[B3LYP-D4/C-PCM] first intermediate in the aqueous cleavage of the Ge-Ge bond of Ge(OGeH3)3-GeH3 (a cluster model of germanium under its native oxide) by water, 3 further explicit waters, in pure water, associative path; at this point: adduct: internuclear distance of the scissile Ge–Ge bond to the leaving group = 2.444 Å
[r2SCAN+rVV10] germanium-doped Hf0.25Zr0.75O2, monoclinic P21/c polymorph, 3.12% cation-site doping, relaxed lattice parameters and positions (zero stress), one Zr24Hf7GeO64 SQS, no configurational averaging: effective coordination of O atoms = 3.4, average first-shell bond length of O = 2.128 Å
[B3LYP-D4/C-PCM] the fourth transition state in the aqueous cleavage of the Si-Ge bond of Si(GeH3)2F-GeH3 (a cluster model of SiGe) by F⁻, 3 further explicit waters, etchant at 1 mol/L, associative path; at this point: H transfer: Si–Ge(leaving group) distance = 4.248 Å, imaginary frequency magnitude = 1193 cm^-1
[r2SCAN-D4//ωB97X-D3(BJ)] dissociation of IrOCl2 into IrCl2 and O in the gas phase (remark: not checked against measurements): bond dissociation energy D_0 = 4.65 eV
[r2SCAN on r2SCAN+rVV10 geometries] adsorbate-free W (110) facet, reacted Si(nPr)Cl3 (split into C3H7Si (on W) and 3 × Cl (on W)), adsorbed at an areal density of 0.88/nm² (remark: other products may be lower): work function after adsorption = 4.19 eV
[LAK] Chevrel-phase Mo3Se4, r2SCAN-relaxed structure: Sharvin conductance per unit area through the (0001) plane = 0.0795 ×10¹⁵ S/m², Sharvin conductance per unit area through the (10-10) plane = 0.103 ×10¹⁵ S/m², Sharvin conductance per unit area through the (11-20) plane = 0.102 ×10¹⁵ S/m², Sharvin conductance per unit area through the (10-11) plane = 0.0925 ×10¹⁵ S/m²
[r2SCAN+rVV10//rev-vdW-DF2] SiBr3 on Si-terminated NbSi2(10-12) (remark: the same calculation in rev-vdW-DF2 missed its lab check; some starts fell apart, so it may be short-lived): reaction energy to form it from the gases HBr, SiH4 and H2 = -3.46 eV
[PBE0-D3(BJ)//ωB97X-D3(BJ)] gaseous Ru(CO)4(CNMe), name: tetracarbonyl(methyl isocyanide)ruthenium (remark: not checked against measurements): VIE = 7.79 eV, adiabatic ionization potential = 6.85 eV, AEA (anion consists of loosely bound fragments) = 0.64 eV, VDE of the anionic complex of weakly interacting fragments = 2.87 eV
[a collision-limit estimate on CCSD(T)//PBE0-D3(BJ)] gas-phase reaction SeMe(SiMe3) → SeMe + SiMe3 (remark: not checked against measurements): common logarithm of an upper bound on the high-pressure-limit rate constant in s⁻¹ at 200 °C = -18.4, common logarithm of an upper bound on the high-pressure-limit rate constant in s⁻¹ at 300 °C = -12.1, common logarithm of an upper bound on the high-pressure-limit rate constant in s⁻¹ at 400 °C = -7.6
[r²SCAN] amorphous In-Ga-Zn oxide (In:Ga:Zn = 3:1:2), O atom (bonded to 3 In and 1 Zn at 1.94 to 2.34 Å), defect-free, quenched sample 7 (remark: such values missed their lab check; a learned potential made the glass): nuclear quadrupole coupling constant C_Q of ¹⁷O = -1.80 MHz, EFG asymmetry parameter η = 0.45
[RPBE//rev-vdW-DF2] reaction CoCp2* → Co(Cp)* + (Cp)* on Co(0001) (remark: this method puts whole depositions too far uphill): energy change of the surface reaction, each species adsorbed on its own = -0.71 eV
[DD-RSH-CAM] zinc-blende ZnSe in F-43m, interstitial Fe (remark: a lower state may be missing; a further charge may be stable; this method missed its lab check): max. stable charge state q = 2 e, lowest thermodynamically stable charge state = 0.00 e